DFT results

formula  symmetry  measured  functional  result
I2O2W  No. 15  I2O2W (monoclinic): density = 6.39 g/cm³ (298 K)  r²SCAN+D4  D_calc 6.28 g/cc; formation energy ΔE_cp relative to the most competing phases -29 meV per atom; density of states at the Fermi energy 0.05 per eV per atom
niobium copper boride (Nb5CuB3)  No. 127  -  r2SCAN  D_calc 7.97 g/cc; formation energy ΔE_cp relative to the most competing phases 46 meV per atom; atomization energy per atom 6.62 eV atom⁻¹; density of states at the Fermi energy 0.45 per eV per atom
MgVO2  Fd-3m  -  r²SCAN+U  D_calc 4.60 g/cc; formation energy ΔE_cp relative to the most competing phases 3 meV per atom
Mn2Ir4Al3  I4/mmm  -  r2SCAN  D_calc 12.99 g/cc; atomization energy per atom 5.91 eV atom⁻¹; density of states at the Fermi energy 0.139 per eV per atom
Pa2SbTe  No. 194  -  r²SCAN+rVV10  D_calc 10.13 g/cc; atomization energy per atom 5.40 eV atom⁻¹; density of states at the Fermi energy 1.015 per eV per atom
niobium vanadium oxide (Nb2VO6)  No. 136  -  r²SCAN+U  D_calc 5.32 g/cc; formation energy ΔE_cp relative to the most competing phases -20 meV per atom
TiW2Ni intermetallic  No. 129  -  r2SCAN  D_calc 13.45 g/cc; formation energy ΔE_cp relative to the most competing phases 37 meV per atom; atomization energy per atom 6.50 eV atom⁻¹; density of states at the Fermi energy 0.60 per eV per atom
barium iron telluride (BaFeTe3)  No. 1  -  r2SCAN  D_calc 5.28 g/cc; formation energy ΔE_cp relative to the most competing phases 77 meV per atom; atomization energy per atom 3.54 eV atom⁻¹; density of states at the Fermi energy 0.20 per eV per atom
lanthanum silver magnesium selenide (LaAgMgSe3)  No. 7  -  r²SCAN+rVV10  D_calc 5.62 g/cc; formation energy ΔE_cp relative to the most competing phases 40 meV per atom; atomization energy per atom 4.36 eV atom⁻¹; density of states at the Fermi energy 0.05 per eV per atom
FeBSe3  C2/m  -  r2SCAN  D_calc 5.20 g/cc; formation energy ΔE_cp relative to the most competing phases 72 meV per atom; atomization energy per atom 3.92 eV atom⁻¹
Ge3InN3  No. 11  -  r2SCAN  D_calc 5.67 g/cc; formation energy ΔE_cp relative to the most competing phases 70 meV per atom; atomization energy per atom 4.11 eV atom⁻¹; density of states at the Fermi energy 0.09 per eV per atom
Ni2Sb2Te5  P-3m1  -  r²SCAN+rVV10  D_calc 7.20 g/cc; formation energy ΔE_cp relative to the most competing phases 43 meV per atom; atomization energy per atom 3.27 eV atom⁻¹; density of states at the Fermi energy 0.32 per eV per atom
La2NbAg intermetallic  No. 129  -  r2SCAN  D_calc 6.91 g/cc; formation energy ΔE_cp relative to the most competing phases 150 meV per atom; atomization energy per atom 4.28 eV atom⁻¹; density of states at the Fermi energy 0.97 per eV per atom
ScVMoO7  R3m  -  r²SCAN+rVV10  D_calc 3.66 g/cc; formation energy ΔE_cp relative to the most competing phases 82 meV per atom; atomization energy per atom 6.17 eV atom⁻¹
Ti2Nb7MoTe16  P-6m2  -  r2SCAN  D_calc 7.07 g/cc; formation energy ΔE_cp relative to the most competing phases 14 meV per atom; atomization energy per atom 4.29 eV atom⁻¹; density of states at the Fermi energy 0.27 per eV per atom
zinc nickel oxide (ZnNi3O4)  No. 166  -  r²SCAN+U  D_calc 6.82 g/cc; formation energy ΔE_cp relative to the most competing phases 31 meV per atom